Simulation summary

linear response in r²SCAN gives YCBr in C2/m a dimensionless e-ph coupling constant of 0.72.
linear response in r²SCAN gives hexagonal Pd2Ge in P-62m a dimensionless e-ph coupling constant of 0.309.
linear response in r²SCAN gives Heusler ErCu2In a dimensionless e-ph coupling constant of 0.35.
linear response in r²SCAN gives Ti4GaN2 in Cmcm a dimensionless e-ph coupling constant of 0.31.
linear response in r²SCAN predicts that Zr2ZnC in Cmcm has a dimensionless e-ph coupling constant of 0.32.
linear response in r²SCAN gives Zr2NiAs in P2_1/m a dimensionless e-ph coupling constant of 0.35.
linear response in r²SCAN predicts that Rh4ZnSi2 in P4/mmm has a dimensionless e-ph coupling constant of 0.18.
linear response in r²SCAN gives TiMo7 in P4/mmm a dimensionless e-ph coupling constant of 0.28.
linear response in PBEsol gives Pt7Sb in Fm-3m a dimensionless e-ph coupling constant of 0.52.
linear response in r²SCAN gives TbCoSi2 in Cmcm a dimensionless e-ph coupling constant of 0.48.
linear response in r²SCAN predicts that Y4As3 in R-3m has a dimensionless e-ph coupling constant of 0.24.
linear response in r²SCAN predicts that Sc3CuGe3 in C2/m has a dimensionless e-ph coupling constant of 0.26.
linear response in r²SCAN predicts that V2BC in Cmcm has a dimensionless e-ph coupling constant of 0.60.
linear response in r²SCAN predicts that ZrVC2 in R-3m has a dimensionless e-ph coupling constant of 0.889.
linear response in PBEsol gives Nb6GaC4 in Cmcm a dimensionless e-ph coupling constant of 0.47.
linear response in r²SCAN gives Sc2Mg2Ag in I4/mmm a dimensionless e-ph coupling constant of 0.39.
linear response in r²SCAN predicts that CaNi4P2 in P4_2/mnm has a dimensionless e-ph coupling constant of 0.30.
linear response in r²SCAN gives BaSn3 in P6_3/mmc a dimensionless e-ph coupling constant of 0.77.
linear response in r²SCAN gives Pr4Ge2I3 in P-3m1 a dimensionless e-ph coupling constant of 0.24.
linear response in r²SCAN predicts that HfTi5N5 in C2/m has a dimensionless e-ph coupling constant of 0.52.
linear response in r²SCAN predicts that Ta6Mo5Pt in Immm has a dimensionless e-ph coupling constant of 0.25.
linear response in r²SCAN gives Ag3O in P-31m a dimensionless e-ph coupling constant of 0.14.
linear response in r²SCAN gives Sc5O7 in C2/m (spin-orbit: if heavy) a dimensionless e-ph coupling constant of 0.29.
linear response in r²SCAN predicts that CaF2-type NiSi2 has a dimensionless e-ph coupling constant of 0.27.